Within DFT-r2SCAN, MgZrIn$_{2}$ (space group I4/mmm, tetragonal) is found to have an unscreened free-electron (Drude) plasma energy of 4.08 eV, a lowest unscreened intraband plasma energy over electric-field directions of 2.77 eV, an energy of the lowest plasmon mode of 12.87 eV, a solar absorptance at zero transmittance of 45 %, a visible light transmittance of a 10 nm film of 22 % and an energy width ΔE of the hyperbolic window of 0.00 eV.